Computed values

compound & symmetry & case & method & remark & N(E) within ~0.2 eV of E$_F$ [states/eV per atom] \\
\hline
TaMoS2Te2 & Cm & sheet, 2 layers & PBE+D3(BJ) & - & 0.734 \\
MoWTe$_4$ & Pmn2$_1$ & 2D slab, 2-layer & LDA & - & 0.255 \\
MoNbSe$_4$ & Cm & 2D slab, 2-layer & r2SCAN+rVV10 & - & 0.591 \\
RbC$_8$ & P6/mmm & (10-10) surface plane, 12.9-Å-thick slab & GGA-PBE & - & 0.460 \\
IrCu & P-6m2 & (11-20) surface, 8.0 Å film & WC & - & 1.056 \\
CuO & P4$_2$/mmc & (101) surface plane, 10.3-Å-thick slab & PBE+D3(BJ) & - & 0.623 \\
NiAs-type BiNi & - & (10-10) surface plane, 7.1-Å-thick slab & r²SCAN & - & 0.897 \\
orthorhombic Cu$_2$GeSe$_3$ & - & (100) surface plane, 8.0-Å-thick slab & PBE+D3 & doubtful & 0.177 \\
RhPd & P4/mmm & (110) surface, 11.5 Å film & revPBE & - & 1.856 \\
Zr & - & slab model of the (11-20) surface, thickness of about 8 Å, with substitution of the outermost Zr by Hf & WC & - & 1.203 \\
RuB2 & Pmmn & - & LDA & - & 0.218 \\
Re & P6$_3$/mmc & (0001) surface plane, 4.5-Å-thick slab & GGA-PBE & - & 0.948 \\